DFT results

compound & symmetry & functional & result \\
\hline
Ba3BiRh2O9 & P-3m1 & DFT (r2SCAN) & 4d orbital population per Rh atom (occupied states) 6.9; centroid of the occupied Rh 4d PDOS (E$_F$ = 0) -3.86 eV; 2p orbital population per O atom (occupied states) 5.1; centroid of the occupied O 2p PDOS (E$_F$ = 0) -3.14 eV \\
Hf5Ru4In & P4/mmm & DFT (r2SCAN) & 5p orbital population per In atom (occupied states) 2.4; centroid of the occupied In 5p PDOS (E$_F$ = 0) -2.95 eV \\
tetragonal Tl$_9$SmTe$_6$ & I4/m, no. 87 & r2SCAN+rVV10 & 5p orbital population per Te atom (occupied states) 4.4; Te 5p-band center vs. VBM (occupied states) -1.96 eV \\
TmFe2Ge2 & I4/mmm & DFT (r2SCAN) & 4p orbital population per Ge atom (occupied states) 3.2; centroid of the occupied Ge 4p PDOS (E$_F$ = 0) -3.57 eV \\
C15H12N4OS & P-1 & r2SCAN+rVV10 & 2p orbital population per C atom (occupied states) 2.6; C 2p-band center vs. VBM (occupied states) -5.74 eV; 1s orbital population per H atom (occupied states) 0.6; H 1s-band center vs. VBM (occupied states) -6.72 eV; 2p orbital population per O atom (occupied states) 4.2; O 2p-band center vs. VBM (occupied states) -5.23 eV \\
orthorhombic Li$_2$LaTcN$_4$ & Pmn2$_1$, no. 31 & DFT (r2SCAN) & 2p orbital population per N atom (occupied states) 4.1; N 2p-band center vs. VBM (occupied states) -2.16 eV \\
orthorhombic VCrCoIr & Pmmm, no. 47 & DFT (r2SCAN) & 5d orbital population per Ir atom (occupied states) 7.9; centroid of the occupied Ir 5d PDOS (E$_F$ = 0) -3.89 eV \\
tetragonal TiNi$_5$Al$_4$ & P4/mmm, no. 123 & DFT (r2SCAN) & 3d orbital population per Ti atom (occupied states) 2.9; centroid of the occupied Ti 3d PDOS (E$_F$ = 0) -2.02 eV; 3d orbital population per Ni atom (occupied states) 8.9; centroid of the occupied Ni 3d PDOS (E$_F$ = 0) -2.42 eV; 3p orbital population per Al atom (occupied states) 2.4; centroid of the occupied Al 3p PDOS (E$_F$ = 0) -4.52 eV \\